When LaYMg6 [P4/mmm] is calculated with vdW-DF-cx, the density of states within about 0.4 eV of the Fermi energy is 0.497 states/eV per atom. We ran DFT (PBEsol) on neutral As on the P site (site 2 of 2) in La6As2P3S [C2/m] (supercell of 36 atoms) and found that its density of states within about 0.4 eV of the Fermi energy is 0.229 states/eV per atom. We ran BEEF-vdW on SrGa6 [P4/mmm] and found that its density of states within about 0.4 eV of the Fermi energy is 0.307 states/eV per atom. When a neutral vacant Cr site in Cr2Ru [Fd-3m] (supercell of 24 atoms) is calculated with DFT (PBEsol), the density of states within about 0.4 eV of the Fermi energy is 0.951 states/eV per atom. We ran r2SCAN+SOC on Al4N2PAs [P3m1] and found that its density of states within about 0.4 eV of the Fermi energy is 0.032 states/eV per atom. We ran HISS on TaV2Ge6 [C222] and found that its density of states within about 0.4 eV of the Fermi energy is 0.277 states/eV per atom. When a Zr substitutional on Ta in TaNbW2 [F-43m] (Zr doping level: 12.5%) is calculated with r2SCAN-L, the density of states within about 0.4 eV of the Fermi energy is 0.786 states/eV per atom. When SrLaCu2Ga12 [I4/mmm] is calculated with AM05, the density of states within about 0.4 eV of the Fermi energy is 0.248 states/eV per atom. When YAu2GaAl [P4/nmm] is calculated with HSEsol, the density of states within about 0.4 eV of the Fermi energy is 0.369 states/eV per atom. When UWC2 [Pnma] is calculated with PBEsol+SOC, the density of states within about 0.4 eV of the Fermi energy is 0.960 states/eV per atom. When ZrTaNi4 [F-43m] is calculated with PBEsol+SOC, the density of states within about 0.4 eV of the Fermi energy is 1.186 states/eV per atom. We ran DFT (PBEsol) on Ba2HfMoO6 [Fm-3m] and found that its density of states within about 0.4 eV of the Fermi energy is 0.452 states/eV per atom, its spin polarisation near the Fermi level is 9.19 % and its maximum site-projected spin moment is 0.169 μ_B. When NbSi4C5 [I-4m2] is calculated with GFN1-xTB (tight binding), the density of states within about 0.4 eV of the Fermi energy is 0.345 states/eV per atom. We ran HSE06 hybrid DFT on Ta2RuRhGaAl [Amm2] and found that its density of states within about 0.4 eV of the Fermi energy is 0.328 states/eV per atom and its mixing enthalpy with respect to P-6m2 Ta2Rh2GaAl and P-6m2 Ta2Ru2GaAl is -18.07 meV per atom. We ran DFT (PBEsol) on a neutral Fe vacancy (site 4 of 4) in NbFe8Al3 [P3m1] (36-atom cell) and found that its density of states within about 0.4 eV of the Fermi energy is 1.044 states/eV per atom, its spin polarisation near the Fermi level is -1.64 %, its total spin magnetic moment of the cell is 25.6 μ_B and its maximum site-projected spin moment is 1.667 μ_B. When a Pd substitutional on Co in TiCo [Pm-3m] (1/16 substitution) is calculated with DFT (PBEsol), the density of states within about 0.4 eV of the Fermi energy is 1.163 states/eV per atom, the spin polarisation near the Fermi level is 9.55 % and the maximum site-projected spin moment is 0.789 μ_B. When Fe substituting for Ir (next to 6 Al, 4 Ir, 2 Ru and 2 Ti) in Ti2Ru3Ir3Al4 [Imm2] (1 in 6) is calculated with HSE06 hybrid DFT, the density of states within about 0.4 eV of the Fermi energy is 0.229 states/eV per atom. We ran HSE06 hybrid DFT on neutral P on the Ru site in EuRu2P2 [I4/mmm] (supercell of 25 atoms) and found that its density of states within about 0.4 eV of the Fermi energy is 0.317 states/eV per atom, its spin polarisation near the Fermi level is 12.08 %, its total spin magnetic moment of the cell is 34.99 μ_B and its maximum site-projected spin moment is 6.884 μ_B. We ran OFR2 on a Ga substitutional on Si in Co2HfSi2 [I4/mmm] (1/10 substitution) and found that its density of states within about 0.4 eV of the Fermi energy is 0.534 states/eV per atom. We ran HSE06 hybrid DFT on a Pb substitutional on Bi in Ti2Bi [I4/mmm] (1/10 substitution) and found that its density of states within about 0.4 eV of the Fermi energy is 0.745 states/eV per atom. When Pd9NiIn2 [P4/mmm] is calculated with HISS, the density of states within about 0.4 eV of the Fermi energy is 0.352 states/eV per atom. We ran rev-vdW-DF2 on a neutral W vacancy in WRh6Sn [P4/mmm] (32-atom cell) and found that its density of states within about 0.4 eV of the Fermi energy is 0.898 states/eV per atom. We ran DFT (PBEsol) on a Si substitutional on Ga in Ni3Zn3Ga [R-3m] (1/4 substitution) and found that its density of states within about 0.4 eV of the Fermi energy is 0.453 states/eV per atom. We ran SG4 on V6Hg2N [P4/mmm] and found that its density of states within about 0.4 eV of the Fermi energy is 0.998 states/eV per atom. We ran r2SCAN meta-GGA on a neutral vacant C site in CaC6 [P63/mmc] (supercell of 42 atoms) and found that its density of states within about 0.4 eV of the Fermi energy is 0.198 states/eV per atom. We ran r2SCAN+D3(BJ) on As substituting for Si (8-fold site) in ScRh3Si7 [R-3c] (1 in 28) and found that its density of states within about 0.4 eV of the Fermi energy is 0.247 states/eV per atom. When MgZrGa6 [P4/mmm] is calculated with WC, the density of states within about 0.4 eV of the Fermi energy is 0.366 states/eV per atom. We ran DFT-LDA on a neutral vacant Sb site (site 1 of 3) in Y6AsSb5 [C2/m] (supercell of 36 atoms) and found that its density of states within about 0.4 eV of the Fermi energy is 0.257 states/eV per atom. When an Au substitutional on Ni (site 1 of 3) in PuNi3 [R-3m] (Au doping level: 11.1%) is calculated with v2-sregTM, the density of states within about 0.4 eV of the Fermi energy is 1.620 states/eV per atom, the spin polarisation near the Fermi level is 60.81 %, the total spin magnetic moment of the cell is 14.51 μ_B and the maximum site-projected spin moment is 4.960 μ_B. We ran DFT (PBEsol) on Hf6RuAl2 [P-62m] and found that its density of states within about 0.4 eV of the Fermi energy is 0.930 states/eV per atom. When a Fe substitutional on Ni in Ni2PTe2 [P63/mmc] (1/12 substitution) is calculated with HSE06+D3(BJ), the density of states within about 0.4 eV of the Fermi energy is 0.397 states/eV per atom. When a neutral vacant Ni site in Ag2Cu3NiSn2 [Pm] (supercell of 32 atoms) is calculated with HSE06 hybrid DFT, the density of states within about 0.4 eV of the Fermi energy is 0.279 states/eV per atom.